Task: estimate the TASK on r²SCAN geometries result for β-Ga2O3:H (C2/m, [H] = 6.3×10²⁰ cm⁻³, on 1.11% of O sites) (periodic array of neutral dopants, site beside 3 Ga (1 of them tetrahedral), at the undoped r2SCAN lattice, site symmetry m, no spin-orbit coupling) (remark: the same calculation in HSE06 missed its lab check; another form is close in energy, and other methods may prefer it).
Answer: calculated change in the band gap (undoped host with as many electrons in jellium) -0.024 eV, rise of the absorption edge (undoped host with as many electrons in jellium) 0.761 eV, optical effective mass (undoped host with as many electrons in jellium) 0.405 m_e and unscreened plasma energy (undoped host with as many electrons in jellium) 1.47 eV

Q: What does rev-vdW-DF2 give for Al–CH3CH(CH2)CH3 bond cleavage in Al(CH3CH(CH2)CH3)(Cp)* to give Al(Cp)* and CH3CH(CH2)CH3* on the Al/Co-terminated (110) surface of CoAl (remark: a much lower path may exist)?
A: The Al-C distance in the transition state (breaking bond) is 2.39 Å, the magnitude of the transition state's imaginary frequency (rigid slab) is 145 cm-1, the net Bader charge on the adsorbate in the transition state is 0.48 e and the zero-point correction to the forward barrier is -0.02 eV.

Q: What does RPBE//rev-vdW-DF2 give for the reaction Sc(Me-amd)Cp2* → Sc(cyclo[CCHCHCHCH])(Me-amd)(Cp)* + H* on Al/Sc-terminated Al3Sc(111) (Me-amd: N,N'-dimethylacetamidinate) (remark: this method puts whole depositions too far uphill)?
A: The reaction energy (each species adsorbed separately) is -0.13 eV.

Q: What does r²SCAN on r²SCAN+rVV10 geometries give for an O atom (in ClMoO2; bonded to Mo; accepting an H bond from S; one of 2 alike) of the adsorbed product of the step S-H* + MoO2Cl2 → S-MoO2Cl* + HCl on zinc-blende ZnS(110), with one H2S for each top Zn, a third of them split into SH and H (coverage 0.82 per nm²) (remark: the surface is metastable, as it has a lower form; the product may have lower forms; less sure, as electrons probably drifted into a level that the hole pulls down)?
A: The Bader charge of O (with the core hole, counting its charge) is -0.58 e and the adsorbate's gain of Bader electrons with the core hole (which overstates the charge transfer) is 0.43.

Q: What does PBE0-D3(BJ)//ωB97X-D3(BJ) give for dissociative ionization of gaseous PbH by electron impact to form Pb⁺ + H + 2 e⁻ (remark: not checked against measurements)?
A: The thermochemical threshold energy at 0 K is 8.93 eV.

Task: estimate the LAK on r²SCAN geometries result for an O atom (neighbours Ga at 1.84 Å (which has 3 O), Zn at 1.97 Å (4 O), In at 2.11 Å (5 O), In at 2.63 Å (6 O); 2.82 Å from the defect) at an O vacancy (charge +1; the missing O was bonded to 1 In, 1 Ga and 1 Zn; nearest metals Ga at 1.7 Å, In at 2.0 Å, Zn at 2.3 Å, In at 3.2 Å and Zn at 3.4 Å) in amorphous mixed oxide of indium, gallium and zinc in the atomic proportions 4:2:3 (remark: a learned potential made the glass; this form is never the stable one in HSE06).
Answer: net s spin on the atom (in its PAW sphere) 0.003 electrons and net p spin on the atom (in its PAW sphere) 0.055 electrons

Task: estimate the r²SCAN+rVV10 result for wurtzite GaN co-doped with Be (12.5% of cation sites) and Ti (12.5% of cation sites) (stress-free, one quasi-random Ga36Be6Ti6N48 cell).
Answer: effective coordination number of N 3.9 and mean bond length of N 1.920 Å

Q: What does r²SCAN on HSE06 geometries give for Al on Si's site next to interstitial Cr in diamond cubic Si (Fd-3m) (charge 0, spin 5/2, about C3v symmetry, nucleus: Si with 4 Si at 2.32 to 2.36 Å, 4.83 Å from the atom with the most spin, mean of 3 alike)?
A: The net spin on the atom (in its Voronoi cell) is 0.014 electrons.